DFT results

* InRhS2 in R3m: GGA-PBE mass per unit volume 5.85 g cm⁻³, signed distance to the hull of all other phases (positive above) 152 meV/atom, cohesive energy per atom 3.92 eV/atom, DOS at the Fermi level 0.37 per eV per atom
* tetragonal Sr₂As in I4/mmm, #139: GGA-PBEsol mass per unit volume 4.39 g cm⁻³, DOS at the Fermi level 0.32 per eV per atom
* LiMnSb in F-43m: r2SCAN+rVV10 mass per unit volume 4.60 g cm⁻³, signed distance to the hull of all other phases (positive above) 38 meV/atom, cohesive energy per atom 3.06 eV/atom
* YIrP in I41md: r²SCAN mass per unit volume 9.26 g cm⁻³, signed distance to the hull of all other phases (positive above) 11 meV/atom, cohesive energy per atom 6.22 eV/atom, DOS at the Fermi level 0.45 per eV per atom
* tetragonal Ni₃YKAs₃O in P4/nmm, #129: r²SCAN mass per unit volume 5.59 g cm⁻³, signed distance to the hull of all other phases (positive above) 18 meV/atom, cohesive energy per atom 4.52 eV/atom, DOS at the Fermi level 0.46 per eV per atom
* tetragonal PdBaGe₃ in I4mm, #107: r²SCAN mass per unit volume 7.03 g cm⁻³, signed distance to the hull of all other phases (positive above) -37 meV/atom, cohesive energy per atom 4.14 eV/atom, DOS at the Fermi level 0.35 per eV per atom
* tetragonal CaB₂C₂ in P4/mbm, #127: r²SCAN mass per unit volume 2.67 g cm⁻³, signed distance to the hull of all other phases (positive above) 22 meV/atom, cohesive energy per atom 6.35 eV/atom, DOS at the Fermi level 0.11 per eV per atom
* hexagonal HfPb₃SiS₇ in P6₃, #173: r2SCAN+rVV10 mass per unit volume 5.99 g cm⁻³, signed distance to the hull of all other phases (positive above) 30 meV/atom, cohesive energy per atom 4.51 eV/atom
* cubic BeIrFeV in F4̄3m, #216: r²SCAN mass per unit volume 11.26 g cm⁻³, cohesive energy per atom 5.47 eV/atom, DOS at the Fermi level 0.064 per eV per atom
* γ-Ag₃SI: r²SCAN mass per unit volume 6.79 g cm⁻³, signed distance to the hull of all other phases (positive above) 31 meV/atom, cohesive energy per atom 2.73 eV/atom; vs lab value: Ag3SI (β, Pm-3m): density 6.86 g/cm³ (single crystal, measured density)
* monoclinic SiBrCl in P2₁/m, #11: r2SCAN+D4 mass per unit volume 2.62 g cm⁻³, signed distance to the hull of all other phases (positive above) 61 meV/atom
* Ac4Ir3 in I-43d: r²SCAN mass per unit volume 12.26 g cm⁻³, signed distance to the hull of all other phases (positive above) 7 meV/atom, cohesive energy per atom 5.73 eV/atom, DOS at the Fermi level 0.59 per eV per atom
* tetragonal SnGd₂O₂I₄ in I4/mmm, #139: r2SCAN+rVV10 mass per unit volume 6.38 g cm⁻³, signed distance to the hull of all other phases (positive above) 56 meV/atom, cohesive energy per atom 4.73 eV/atom
* Li4Bi2Te in Fmmm: optB86b-vdW mass per unit volume 5.39 g cm⁻³, DOS at the Fermi level 0.182 per eV per atom
* orthorhombic GaTeBr in Pnnm, #58: r2SCAN+D4 mass per unit volume 4.90 g cm⁻³, signed distance to the hull of all other phases (positive above) -48 meV/atom; vs lab value: GaTeBr (phase not stated): density 4.83 g/cm³
* Cu2FeGaTe4 in P-4m2: r2SCAN+rVV10 mass per unit volume 6.29 g cm⁻³, cohesive energy per atom 3.44 eV/atom